Calculated properties

According to ωB97M-V//ωB97X-D3(BJ), Ga(C2H5)3 + GeH4 → GaH(C2H5)2 + GeH3CH2CH3 (gas-phase ligand exchange) (remark: not checked against measurements) has a heat of reaction ΔH at 298 K of -0.5 kJ/mol, a Gibbs free energy of the products relative to the reactants at 100 °C and 1 bar of -13.0 kJ/mol, a Gibbs free energy of the products relative to the reactants at 200 °C and 1 bar of -17.1 kJ/mol, a Gibbs free energy of the products relative to the reactants at 300 °C and 1 bar of -21.3 kJ/mol and a Gibbs free energy of the products relative to the reactants at 400 °C and 1 bar of -25.7 kJ/mol.
According to PBE0-D3(BJ)//ωB97X-D3(BJ), the gas-phase reaction Hf(CH3O)(MeCp)2(CH3) + cyclo[OSiH2OSiH2OSiH2] → Hf(OSiH2OSiH2OSiH2CH3)(CH3O)(MeCp)2 (second reactant: a molecular model of a siloxane ring of three Si; surface modeled: silica) (remark: not checked against measurements) has a heat of reaction ΔH at 298 K of -108.0 kJ/mol.
At the r2SCAN-D4//ωB97X-D3(BJ) level, the gas-phase oxidative addition MoHCp(CO)2 + Si2H6 → MoH(SiH3)2Cp(CO)2 (remark: the same calculation in ωB97M-V missed its lab check on transition metals' reaction enthalpies) shows a heat of reaction ΔH at 298 K of -155.2 kJ/mol.
At the PW6B95-D3(BJ)//ωB97X-D3(BJ) level, the gas-phase ligand exchange RuOF4 + AlI3 → RuOF3I + AlFI2 (remark: not checked against measurements) shows a heat of reaction ΔH at 298 K of -115.2 kJ/mol.
At the r2SCAN-D4//ωB97X-D3(BJ) level, the gas-phase ligand exchange PtH(CH3)2Cp + AlH3 → PtH2(CH3)Cp + AlH2(CH3) (remark: not checked against measurements) shows a heat of reaction ΔH at 298 K of -66.6 kJ/mol.
At the PBE0-D3(BJ)//ωB97X-D3(BJ) level, the homogeneous gas-phase protolytic reaction between Zr(CH3O)Cl3 and CH3OH producing Zr(CH3O)2Cl2 and HCl (remark: the same calculation in ωB97M-V missed its lab check on transition metals' reaction enthalpies) shows a heat of reaction ΔH at 298 K of 12.5 kJ/mol.
At the ωB97M-V//ωB97X-D3(BJ) level, the gas-phase addition MoO2Br2 + SiH3N(CH3)2 → MoO(N(CH3)2)(SiH3O)Br2 (remark: not checked against measurements) shows a heat of reaction ΔH at 298 K of -82.3 kJ/mol, a Gibbs free energy of the products relative to the reactants at 100 °C and 1 bar of -16.3 kJ/mol, a Gibbs free energy of the products relative to the reactants at 200 °C and 1 bar of 2.5 kJ/mol, a Gibbs free energy of the products relative to the reactants at 300 °C and 1 bar of 21.4 kJ/mol and a Gibbs free energy of the products relative to the reactants at 400 °C and 1 bar of 40.2 kJ/mol.
According to PBE0-D3(BJ)//ωB97X-D3(BJ), the gas-phase ligand exchange Rh(acac)(cod) + SiCl4 → Rh(cod)Cl + SiCl3OC(CH3)(CHC(CH3)(O)) (acac: acetylacetonate, cod: 1,5-cyclooctadiene) (remark: not checked against measurements) has a heat of reaction ΔH at 298 K of 66.4 kJ/mol.
At the r2SCAN-D4//ωB97X-D3(BJ) level, the homogeneous gas-phase protolytic reaction between Sn(CH3)4 and N2H4 producing Sn(NH2NH)(CH3)3 and CH4 shows a heat of reaction ΔH at 298 K of -26.7 kJ/mol.
According to PW6B95-D3(BJ)//ωB97X-D3(BJ), the homogeneous gas reaction Al(CH3)2Cl + SiHCl → Al(SiHCl2)(CH3)2 (bond insertion) has a heat of reaction ΔH at 298 K of -116.5 kJ/mol.
According to r2SCAN-D4//ωB97X-D3(BJ), the abstraction Al(CH3CH(CH3)O)(CH3)2 + H → Al(CH3CH(CH2)O)(CH3)2 + H2 in the gas phase has a heat of reaction ΔH at 298 K of -20.2 kJ/mol.
At the ωB97M-V//ωB97X-D3(BJ) level, the gas-phase metathesis SiH2(CH3)(N(CH3)2) + Al(CH3)3 → SiH(CH3)2(N(CH3)2) + AlH(CH3)2 (remark: not checked against measurements) shows a heat of reaction ΔH at 298 K of -4.1 kJ/mol, a Gibbs free energy of the products relative to the reactants at 100 °C and 1 bar of -6.0 kJ/mol, a Gibbs free energy of the products relative to the reactants at 200 °C and 1 bar of -7.0 kJ/mol, a Gibbs free energy of the products relative to the reactants at 300 °C and 1 bar of -8.0 kJ/mol and a Gibbs free energy of the products relative to the reactants at 400 °C and 1 bar of -9.1 kJ/mol.
According to CCSD(T)//ωB97X-D3(BJ), SiH2I2 + SnCl4 → SiHClI2 + SnHCl3 (gas-phase ligand exchange) (remark: not checked against measurements) has a heat of reaction ΔH at 298 K of -15.4 kJ/mol.
At the PBE0-D3(BJ)//ωB97X-D3(BJ) level, the gas-phase abstraction Rh(C2H4)2(acac) + O → Rh(CH3C(O)CHC(CH2)O)(C2H4)2 + OH (acac: acetylacetonate) (remark: the same calculation in ωB97M-V missed its lab check on transition metals' reaction enthalpies) shows a heat of reaction ΔH at 298 K of -43.2 kJ/mol.
According to ωB97M-V//ωB97X-D3(BJ), IrCl(CO)3 + AlI3 → IrI(CO)3 + AlClI2 (gas-phase ligand exchange) (remark: not checked against measurements) has a heat of reaction ΔH at 298 K of -45.6 kJ/mol, a Gibbs free energy of the products relative to the reactants at 100 °C and 1 bar of -48.5 kJ/mol, a Gibbs free energy of the products relative to the reactants at 200 °C and 1 bar of -49.3 kJ/mol, a Gibbs free energy of the products relative to the reactants at 300 °C and 1 bar of -50.2 kJ/mol and a Gibbs free energy of the products relative to the reactants at 400 °C and 1 bar of -51.1 kJ/mol.
According to PBE0-D3(BJ)//ωB97X-D3(BJ), the gas-phase ligand exchange Ti(CH3)CpCl2 + Al(CH3)3 → Ti(CH3)2CpCl + Al(CH3)2Cl (remark: not checked against measurements) has a heat of reaction ΔH at 298 K of 16.0 kJ/mol.